Ga₂Al₅P₇ (R3m) by HSE06 -> calculated band-gap energy 2.2 eV